rev-vdW-DF2 run on Ba2CuZn (R3m) (remark: doubtful: it includes the strain energy of another functional's geometry) finished: ΔE_f = -0.15 eV/atom
SevenNet-0 (machine-learned potential) run on tetragonal Zn4OTe2S (P-42m) finished: ΔE_f = -0.63 eV/atom
SevenNet-l3i5 (machine-learned potential) run on Hg4Mg2SeTe5 (Cm) finished: shear modulus (VRH average) = 11.75 GPa, E_Hill = 31.62 GPa, max. Γ phonon freq. (computed cell) = 232.9 cm⁻¹, VRH Poisson's ratio = 0.345, longitudinal sound speed in the polycrystalline material = 2.837 km/s, transverse wave speed c_T in a polycrystalline solid = 1.381 km/s
HSE06 run on B20 CrGe (P213) finished: electronic DOS in a window of about ±0.2 eV centered on the Fermi energy = 0.554 states/eV per atom, degree of spin polarisation around E_F = -32.12 %, maximum local spin moment = 3.570 μ_B
r2SCAN+SOC run on trigonal ordered Hf0.8Zr0.2S1.8Te0.2 (P3m1), uniaxial strain ε = -1.5% along [11-20] finished: computed band gap E_g = 0.00 eV
HSE06 run on Al5P4Sb (Imm2) finished: computed smallest direct gap = 1.209 eV
PBEsol run on cubic Sn6SiO8 (F-43m) finished: bulk modulus = 43 GPa
PBEsol run on tetragonal ordered Mg0.25Cd0.25Zn0.5Se (I-42m) finished: lowest zone-center optical phonon frequency (negative if imaginary) = 56.41 cm⁻¹
r2SCAN+rVV10 run on tetragonal Rh2MoTi3 (P4/mmm), in the Ti3MoCu2 lattice finished: electronic DOS in a window of about ±0.2 eV centered on the Fermi energy = 0.641 states/eV per atom
PBEsol run on Sr3CaAu (Pm-3m) finished: ΔE_f = -0.28 eV/atom
SG4 run on rhombohedral GaAuS2 (R-3m) finished: bulk modulus = 81 GPa
PBEsol run on SiO2 (Cc), +1.6% biaxial strain in the (010) plane, other dimensions held finished: elastic strain energy = 1.781 meV per atom, avg. in-plane stress (+ = tension) = 1.161 GPa
MACE-MPA-0 (machine-learned potential) run on rhombohedral MoLi2NaF6 (R-3), uniaxial strain ε = -1.5% along [0001] (remark: without LO-TO splitting) finished: highest Γ-point phonon frequency = 501 cm⁻¹
MACE-MPA-0 (machine-learned potential) run on trigonal ZnTiB (P-3m1) finished: lowest zone-center optical phonon frequency (negative if imaginary) = 90.17 cm⁻¹
B1WC run on cubic antiperovskite SnCa3O, -0.75% (111) biaxial strain finished: computed band gap E_g = 0.55 eV
PBEsol run on CsLaO2 (R3m) finished: shear modulus (VRH average) = 22.71 GPa, E_Hill = 61.35 GPa, C11 = 151.1 GPa, C12 = 56.74 GPa, C13 = 25.30 GPa
PBEsol run on WPt4Pd (Pmmm) finished: electronic DOS in a window of about ±0.4 eV centered on the Fermi energy = 0.886 states/eV per atom
HSE06 run on Mg2HfTiN4 (P2/m) finished: atomic volume = 10.5 Å^3/atom
r²SCAN run on tetragonal CsHI2 (I4/mcm) finished: directionally averaged hole effective mass (harmonic mean) = 0.971 mₑ
PBEsol run on trigonal CdBaO2 (P3121) (remark: doubtful) finished: directionally averaged hole effective mass (harmonic mean) = 5.317 mₑ
PBEsol run on In3Al2P4Sb (Imm2), +1.6% uniaxial strain along [100] finished: elastic strain energy = 1.771 meV per atom, uniaxial stress σ (positive in tension) = 1.419 GPa
N12 run on cubic Zn4ScCa (F-43m) finished: electronic DOS in a window of about ±0.2 eV centered on the Fermi energy = 0.514 states/eV per atom
PBEsol run on rhombohedral ordered In0.5Ga0.5N (R-3m), +1.6% (10-10) biaxial strain finished: atomic volume = 11.2 Å^3/atom
HSE06 run on orthorhombic ordered Sr3Mg1.5Zn0.5Cu (Cmmm) finished: computed band gap E_g = 0.00 eV
HSE06 run on rhombohedral ScLaCS (R3m) finished: computed band gap E_g = 0.84 eV
GLLB-SC run on Ca2SeTe (P4/mmm) finished: computed band gap E_g = 3.51 eV
PBEsol run on tetragonal PdRu (P4/nmm) finished: electronic DOS in a window of about ±0.2 eV centered on the Fermi energy = 1.014 states/eV per atom, mean carrier speed at the Fermi energy = 4.633 10⁵ m/s, ħω_p (directional average) = 7.203 eV, ab-plane unscreened plasma frequency = 7.998 eV, c-axis Drude plasma frequency = 5.263 eV, direction-averaged ρλ = 5.238 10⁻¹⁶ Ω m²
MS0 run on triclinic Rh2TaHf (P-1) finished: atomic volume = 16.5 Å^3/atom
HSE06 run on rhombohedral In2YCsBr6 (R3) finished: computed band gap E_g = 3.56 eV
HISS run on monoclinic Zr2C (C2/m) finished: atomic volume = 17.2 Å^3/atom
r²SCAN run on monoclinic GaPV2O8 (C2/m), in the AlGaV2O8 lattice (remark: without LO-TO splitting) finished: highest Γ-point phonon frequency = 936 cm⁻¹
HSE06 run on VNb2W3 (P4/mmm) finished: computed band gap E_g = 0.00 eV